First-principles data

DyRu4B4 (I41/acd) by DFT (PBEsol) => highest phonon energy 98 meV
Ba2Sb (I4/mmm) by PBEsol with spin–orbit coupling => highest phonon energy 14 meV
tantalum disilicide (No. 139) by PBEsol with spin–orbit coupling => highest phonon energy 45 meV
Ca2 Ga1 Pt2 (No. 15) by r2SCAN meta-GGA => highest phonon energy 30 meV
Ga12 Pt1 Tb4 (No. 229) by r2SCAN meta-GGA => highest phonon energy 26 meV
Al2 Ba1 Ge2 Sr1 (No. 164) by r2SCAN meta-GGA => highest phonon energy 44 meV
Ir1 Pt1 Ti1 Zn1 (No. 119) by PBEsol with spin–orbit coupling => highest phonon energy 38 meV
Mg1 Rh4 Si1 Zn2 (No. 123) by r2SCAN meta-GGA => highest phonon energy 42 meV
N5 Ta4 (No. 87) by PBEsol with spin–orbit coupling => highest phonon energy 90 meV
Ca2 Pt3 Si1 (No. 166) by r2SCAN meta-GGA => highest phonon energy 39 meV
In1 La1 Mg1 Zn2 (No. 119) by r2SCAN meta-GGA => highest phonon energy 31 meV
eta-carbide-type Ti3Zn3O by r2SCAN meta-GGA => highest phonon energy 62 meV